First-principles data

Within DFT (r2SCAN), the (001) surface of orthorhombic In1 Sr3 Zn3 in Cmcm (outermost layer half a plane of SrZn, subsurface Sr) is found to have a Δz of surface Zn (positive away from the slab center) of -0.32 Å and a Δz of surface Sr (positive away from the slab center) of -0.02 Å. Within HSE06 on a learned potential's paths, Ga migration by the vacancy mechanism in wolframite-type GaTaO4 in P2/c (charge: 3, path: the easiest) is found to have an activation barrier for hopping of 2.20 eV. Within r2SCAN+rVV10, rhombohedral Bi3 In1 Se6 in R3m is found to have a calculated smallest same-k valence-to-conduction gap with SOC of 0.18 eV. Within r2SCAN with HSE06 band edges, the Br_S defect in tetragonal Nd10 S19 in P42/n (2a site at x = 0.25, y = 0.25, z = 0.25, growth conditions giving the lowest defect formation energy) is found to have a midgap formation energy of 0.28 eV. A single arsenic impurity atom in Heusler Co2FeSi was studied in DFT (r2SCAN) (remark: it replaces Si), where its ΔH_sol at saturation equals 0.78 eV and its volume change ΔV equals 3.8 Å³ per solute atom. Within DFT (r2SCAN), the (110) surface of Fe3Al8 in C2/c (ending in Al over FeAl) is found to have a magnetization integrated within the sphere around each topmost Fe atom of 2.55 μB. Within DFT (r2SCAN), the V_O⁰ defect in orthorhombic Ag2SiO3 (silver metasilicate) in P212121 (4a position, fractional coordinates 0.1, 0.94, 0.96, oxygen-rich environment) is found to have an E_f of 3.59 eV. The Cu_i defect in orthorhombic Sb2O3 (antimony trioxide) in Pccn was studied in r2SCAN with HSE06 band edges, where its full width at half maximum of the emission band at 300 K for hole capture at charge -1 equals 0.48 eV. Within DFT (r2SCAN), the (10-12) surface of hexagonal Ba1 Ge1 Zn1 in P63/mmc (outermost layer ZnGe, subsurface 2 Ba) is found to have a surface energy of 0.70 J/m². Within DFT (r2SCAN), the (210) surface of orthorhombic Nb1 P1 Rh1 in Pnma (outermost layer P, subsurface Nb) is found to have a work function Φ of 4.45 eV. Within r2SCAN+rVV10, the (101) surface of orthorhombic AsO2 (arsenic dioxide) in Pnma (outermost layer As, subsurface 2 O, from the bulk band edges) is found to have a VBM depth below vacuum of 7.89 eV. rhombohedral Ga2 I6 Ra1 in R3 was studied in r2SCAN+rVV10, where its smallest gallium–gallium separation d_min equals 2.41 Å, its nearest-neighbour Ga–I distance equals 2.61 Å and its nearest-neighbour Ra–I distance equals 3.56 Å. Within r2SCAN with HSE06 band edges, the V_Na defect in cubic Ba4 Na1 O12 Sb3 in Im-3m (remark: further charges may be stable) is found to have a PL FWHM (300 K, electron capture, initial charge 0) of 0.66 eV. Within DFT (r2SCAN), the (100) surface of tetragonal Sn2 Tm1 Zn1 in P4/nmm (outermost layer Sn2 Tm1 Zn1, subsurface Sn2 Tm1 Zn1) is found to have a direction-averaged surface stress (tensile positive) of 0.8 N/m. Ca_Ga–Be_i in α-gallium nitride was studied in hybrid DFT (HSE06), where its E_b for p-type limit, E_F = E_v (> 0 is attractive) equals 1.06 eV, its E_b for E_F = E_v + E_g/2 (> 0 is attractive) equals 1.58 eV, its E_b for n-type limit, E_F = E_c (> 0 is attractive) equals 1.58 eV and its E_b for neutral pair from neutral constituents (> 0 is attractive) equals 4.29 eV. The (001) surface of monoclinic Ge3 Ni5 in C2/c (outermost layer half a plane of Ge, subsurface Ni) was studied in DFT (r2SCAN), where its direction-averaged surface stress (tensile positive) equals 2.0 N/m. The (11-1) surface of monoclinic Se4 V1 in C2/c (outermost layer 2 Se, subsurface Se, from the bulk band edges) was studied in r2SCAN+rVV10, where its VBM depth below vacuum equals 5.05 eV. The Sn_Ga defect in wurtzite gallium phosphide in P63mc (growth conditions most conducive to defect formation) was studied in r2SCAN with HSE06 band edges, where its charge-state +1 formation energy (E_F at the VB maximum) equals -0.52 eV, its charge-state 0 formation energy (E_F at the VB maximum) equals 1.42 eV, its charge-state -1 formation energy (E_F at the VB maximum) equals 3.41 eV and its charge-state -2 formation energy (E_F at the VB maximum) equals 6.22 eV. Zr_Hf–O_i in baddeleyite-type hafnium oxide was studied in DFT (r2SCAN), where its E_b for (Zr_Hf-O_i)²⁺ from Zr_Hf⁰ + O_i²⁺ (> 0 is attractive) equals 0.04 eV, its E_b for (Zr_Hf-O_i)⁰ from Zr_Hf⁰ + O_i⁰ (> 0 is attractive) equals 0.06 eV and its E_b for (Zr_Hf-O_i)²⁻ from Zr_Hf⁰ + O_i²⁻ (> 0 is attractive) equals 0.09 eV. O vacancy in Lu2WO6 in P212121 (site 4a at 0.09 0.84 0.03) was studied in r2SCAN with HSE06 band edges, where its N_unpaired (q = +2) equals 0.00, its N_unpaired (q = +1) equals 1 and its N_unpaired (q = -1) equals 1. The (100) surface of Pr4Bi3 in I-43d (ending in half a plane of Pr over 2 Bi) was studied in r2SCAN+rVV10, where its work function Φ equals 3.43 eV. A single manganese impurity atom in cubic Cu7 Ni1 in Fm-3m was studied in DFT (r2SCAN) (remark: it replaces Cu; with a chemical potential of 0.0 eV for the replaced atom), where its E_sol relative to the pure solute element equals -0.20 eV. The (100) surface of Ba(OH)I in Pnma (ending in H over Ba) was studied in r2SCAN+rVV10, where its E − E_VBM of occupied surface states equals 0.39 eV, its depth of empty surface states below the conduction band minimum equals 0.35 eV and its direction-averaged surface stress (tensile positive) equals 0.0 N/m. Within hybrid DFT (HSE06), As_Ga–V_Ga in zincblende gallium arsenide (remark: As_Ga–v_Ga(+1) can rearrange into a lower defect; As_Ga–v_Ga can rearrange into a lower defect; shallow levels aren't counted) is found to have a highest stable q of 1 e.